Simulation summary

With hybrid DFT (HSE06), we obtain for HfV2O6 (#12) a calculated band-gap energy of 2.8 eV.
With DFT (r2SCAN), we obtain for NbPtCu2Ni2 (Imm2) a density of states N(E) averaged over approximately EF ± 0.4 eV of 0.575 states/eV per atom and a NbPtCu4–NbPtNi4 mixing energy (F-43m endmembers as reference) of 1.932 meV/atom.
Calculations on the (10-10) surface of Cu5Si (P-62m) (3.8 Å film) with DFT-PBEsol yield a vacuum work function of 4.3 eV.
Calculations on Sn(Ge) in GeCu2O4 (#15) (1 in 4) with DFT (r2SCAN) yield a cell spin magnetic moment of 0.000 Bohr magnetons and a max. atomic spin moment ms of 0.689 Bohr magnetons.
With DFT-PBEsol, we obtain for BaCa6 (#148) a V/N of 42 Å³ per atom.
Calculations on a CdO(10-10) slab (#176) (12.3 Å film) with DFT (r2SCAN) yield an ionization potential (IP) of 5.7 eV.
With r2SCAN+SOC, we obtain for the (010) surface of Ca2PdAu (P21/m) (4.5 Å film) (remark: doubtful) a density of states N(E) averaged over approximately EF ± 0.2 eV of 0.543 states/eV per atom.
With vdW-DF, we obtain for a neutral Pd vacancy (site 3 of 5) in NbPd14Ag (P4/mmm) (32-atom cell) a density of states N(E) averaged over approximately EF ± 0.4 eV of 1.076 states/eV per atom.
Calculations on Bi(Hg) in K2HgSnSe4 (#121) (1 in 4) with mBEEF (remark: doubtful: it includes the strain energy of another functional's geometry) yield a ΔE_sub of 1.1 eV.
With vdW-DF, we obtain for ZrRuGe (#62) (remark: doubtful: the average over energy may be far from the value at the Fermi level itself, and can even change the other way) a density of states N(E) averaged over approximately EF ± 0.4 eV of 0.515 states/eV per atom.
With DFT-PBEsol, we obtain for an Ag2Cu3Al(110) slab (#10) (9.4 Å film) a calculated band-gap energy of 0.0 eV.
With hybrid DFT (HSE06), we obtain for the (10-11) surface of Ti2Se3 (R-3c) (5.2 Å film) a CBM depth below vacuum of 4.4 eV.